First-principles data

## cubic Cs₂ThCl₆ in Fm-3m, (111) surface plane, 12.3 Å thick
r²SCAN+rVV10 results
specific surface energy: 0.13 J/m^2

## rhombohedral Cd₃HgS₂Se₂ in R3m, (11-20) surface plane, 8.4 Å thick
PET-MAD-S 1.6+D3(BJ) (machine-learned potential) results
specific surface energy: 0.45 J/m^2

## monoclinic BaPt₂InSn in P2₁/m, (010) surface plane, 9.3 Å thick
WC results
remark: doubtful: it includes the strain energy of another functional's geometry
specific surface energy: 0.95 J/m^2

## tetragonal Rb₂CaCl₂I₂ in I4/mmm, (100) surface plane, 8.0 Å thick
PET-MAD-S 1.6 (machine-learned potential) results
specific surface energy: 0.22 J/m^2

## Cd2Hg2STe3 in R3m, (11-20) surface, 4.5 Å film
PBEsol results
specific surface energy: 0.16 J/m^2

## orthorhombic In₂GaAs₃ in Cmc2₁, (100) surface plane, 4.1 Å thick
HSE06 results
specific surface energy: 0.41 J/m^2

## HfTaCN in P3m1, (11-20) surface, 6.2 Å film
PET-MAD-S 1.6 (machine-learned potential) results
specific surface energy: 3.21 J/m^2

## Ca2Pd6Sb3 in P-62m, (10-10) surface, 19.7 Å film
r2SCAN results
specific surface energy: 0.72 J/m^2

## monoclinic CuHgO₂ in C2/m, (010) surface plane, 7.5 Å thick
PBEsol results
specific surface energy: 1.26 J/m^2

## orthorhombic UMoC₂ in Pnma, (001) surface plane, 11.0 Å thick
r2SCAN results
specific surface energy: 3.08 J/m^2

## tetragonal W₃MoCr₂ in P4/mmm, (110) surface plane, 8.6 Å thick
PET-OMat-S (machine-learned potential) results
specific surface energy: 3.05 J/m^2

## rhombohedral Sr₂RhGa in R3m, (11-20) surface plane, 4.3 Å thick
MACE-MPA-0 (machine-learned potential) results
specific surface energy: 0.50 J/m^2

## orthorhombic Ti₃Sn, (010) surface plane, 5.2 Å thick
MACE-MPA-0 (machine-learned potential) results
specific surface energy: 1.40 J/m^2

## orthorhombic BaNiF₄ in Cmc2₁, (010) surface plane, 21.6 Å thick
PBEsol results
specific surface energy: 0.30 J/m^2

## tetragonal Ta₂NbMo₃ in P4/mmm, (110) surface plane, 9.0 Å thick
PBEsol results
specific surface energy: 2.93 J/m^2

## tetragonal MgGa₂SiN₄ in I-42m, (100) surface plane, 6.8 Å thick
PET-OMAD-S (machine-learned potential) results
specific surface energy: 3.22 J/m^2

## hexagonal MgCuP in P6₃mc, (11-20) surface plane, 7.9 Å thick
LDA results
remark: doubtful: it includes the strain energy of another functional's geometry
specific surface energy: 1.11 J/m^2

## trigonal VHfNbC₃ in P3m1, (11-20) surface plane, 9.4 Å thick
HSE06 results
remark: doubtful: it includes the strain energy of another functional's geometry
specific surface energy: 3.37 J/m^2

## tetragonal La₄PdNi in P4/mcc, (101) surface plane, 4.7 Å thick
HSE03 results
remark: doubtful: it includes the strain energy of another functional's geometry
specific surface energy: 0.70 J/m^2

## CsHg2GaSe4 in I222, (100) surface, 13.3 Å film
LDA results
remark: doubtful: it includes the strain energy of another functional's geometry
specific surface energy: 0.47 J/m^2

## monoclinic Ti₄TaAl₅ in P2/m, (110) surface plane, 5.2 Å thick
PET-OMat-S (machine-learned potential) results
specific surface energy: 1.96 J/m^2

## rhombohedral SrCaRhGa in R3m, (11-20) surface plane, 6.4 Å thick
r2SCAN results
specific surface energy: 0.80 J/m^2

## trigonal SrMgAu₂Ga₂ in P-3m1, (10-10) surface plane, 11.6 Å thick
PET-OMat-S (machine-learned potential) results
specific surface energy: 0.92 J/m^2

## orthorhombic Ca₃Zn in Pnma, (010) surface plane, 9.9 Å thick
r2SCAN results
specific surface energy: 0.56 J/m^2